According to SG4, the (001) NbNiSi surface (Pnma) (7.0 Å slab) (remark: doubtful: it includes the strain energy of another functional's geometry) has a surface energy of 3.1 J/m².

At the GGA-PBEsol level, Sc substituting for Ca in 6R-calcium disilicide (R-3m) (substituted fraction x = 1/8) shows an energy of substitution of 0.2 eV.